First-principles data

rev-vdW-DF2 predicts that the elementary step cyclo[C(C(C)(CH2))CHCHC(CH2)CHCH]* + O* -> cyclo[C(C(C)(CH))CHCHC(CH2)CHCH]* + OH* on the Ru(0001) surface (remark: not checked against measurements) has a reaction energy E_rxn, non-interacting separate adsorbates of 0.88 eV.

rev-vdW-DF2 predicts that the surface reaction between MoOCl3* and AlH3* giving AlH3Cl* and MoOCl2* on molybdenum (110) (remark: this method puts whole depositions too far uphill; a bond is so stretched that an adsorbate may be little more than its pieces) has a reaction energy E_rxn, non-interacting separate adsorbates of 0.14 eV.

RPBE//r2SCAN+rVV10 predicts that the reaction C2H5* → H* + C2H4(g) (β-hydride elimination; the group's β H atom goes to the Si atom that bore the alkyl) at the two atoms of one dimer (Si-C2H5 and Si-H) on otherwise H-covered Si(001)-2×1 (2.36 nm² cell) (remark: not checked against measurements) has an E_rxn to fully separated products of 1.03 eV, a reaction energy ΔE before by-product desorption, products adsorbed of 1.15 eV and an E_des (product) of -0.12 eV.

optB88-vdW//rev-vdW-DF2 predicts that CCHCHCC(C)O* → CCHCHC* + CCO* on Ir(111) (remark: not checked against measurements) has a reaction energy E_rxn, non-interacting separate adsorbates of -0.40 eV.

r2SCAN+rVV10 predicts that the reaction CF3C2H4SH → C3H4F3S* + H* (by S-H scission, with the H going to the surface's N) on bare TiN(100) (1.16 nm² cell) (remark: not checked against measurements) has a reaction energy before product desorption, relative to the separated reactants of -1.22 eV.

rev-vdW-DF2 predicts that the formation of Al(N(CH3)2)* and (Cp)* from Al(N(CH3)2)(Cp)* on RhAl(110) with a terminating layer of Al and Rh atoms (remark: this method puts whole depositions too far uphill) has a reaction energy E_rxn, non-interacting separate adsorbates of -0.19 eV.

ωB97M-V//r2SCAN+rVV10 gives the reaction [C2F3O2]* + MoO2Cl2 → Cl* + [C2F3O2]MoO2Cl* at a full inhibitor layer of CF3COOH (bound by CF3COOH + OH* → C2O2F3* + H2O; 3.6 per nm²), less one molecule per cell, on amorphous Al2O3 with 7.2 OH per nm² (1.11 nm² cell) (remark: not checked against measurements; in the adsorbed product the ligand only bridges to the surface; one patch of a glass that a learned potential made; the slab has a lower form) a reaction energy before product desorption, relative to the separated reactants of 0.17 eV.

PBE0-D3(BJ) on r2SCAN+rVV10 geometries predicts that the reaction Hf-O + NH3 → Hf-NH2 + H-O of one molecule with one Hf-O bond in HfO2 glass (average of 3 typical bonds) (remark: the same calculation in r2SCAN+rVV10 missed its lab check on reaction energies; a learned potential made the glass; the search is unsure in glasses with a metal; at some sites the attacked bond doesn't fully break) has an energy change on reaction, starting from the free gas and the gas-free glass (negative when favoured) of 1.58 eV.

optB88-vdW//rev-vdW-DF2 predicts that *MoBr4 + *SiH3 → *MoBr3 + *SiH3Br on Si-terminated tetragonal-phase MoSi2(112) (remark: this method puts whole depositions too far uphill) has a reaction energy E_rxn, non-interacting separate adsorbates of -0.69 eV.

rev-vdW-DF2 gives the reaction CHCCH* → CHC* + CH* on W(110) (remark: not checked against measurements) a reaction energy E_rxn, non-interacting separate adsorbates of -1.17 eV.

RPBE//rev-vdW-DF2 predicts that the reaction Zr(CH3)(Cp)* → Zr(CH3)* + (Cp)* on Si-terminated ZrSi2(021) (axes c < a < b) (remark: this method puts whole depositions too far uphill) has a reaction energy E_rxn, non-interacting separate adsorbates of 1.16 eV.

r2SCAN+rVV10//rev-vdW-DF2 predicts that the reaction cyclo[CH2CH2CH2CH2CH]* → cyclo[CH2CH2CH2CHCH]* + H* on Ni/Si-terminated NiSi(010) (axes b < a < c) (remark: not checked against measurements) has a reaction energy E_rxn, non-interacting separate adsorbates of -0.68 eV.

optB88-vdW//rev-vdW-DF2 predicts that the reaction Rh(cod)(Cp)* → Rh(cyclo[CCHCHCHCH])(cod)* + H* on Rh(111) (cod: 1,5-cyclooctadiene) (remark: this method puts whole depositions too far uphill) has a reaction energy E_rxn, non-interacting separate adsorbates of -1.91 eV.

r2SCAN+rVV10 predicts that the reaction O-H* + HfCpCl3 → O-HfCl3* + CpH (HfCpCl3 = trichloro(cyclopentadienyl)hafnium) on β-Si3N4(0001) with 6.0 OH and 6.0 NH per nm² (1.50 nm² cell) (remark: not checked against measurements; the slab has a lower form) has a reaction energy before product desorption, relative to the separated reactants of -0.48 eV, an energy of the separated products relative to the separated reactants of 0.12 eV and a byproduct desorption energy, E_des of 0.61 eV.

RPBE//rev-vdW-DF2 predicts that the reaction CH3NH(a) → CH2NH(a) + H(a) on PtSi(011), Si termination, b < a < c axis convention (remark: not checked against measurements) has a reaction energy E_rxn, non-interacting separate adsorbates of 0.10 eV.

r2SCAN+rVV10//rev-vdW-DF2 predicts that the reaction Hf(N(CH3)2)2* → Hf(CH3NCH2)(N(CH3)2)* + H* on Si-terminated HfSi(210) (axes b < c < a) (remark: this method puts whole depositions too far uphill) has a reaction energy E_rxn, non-interacting separate adsorbates of 0.03 eV.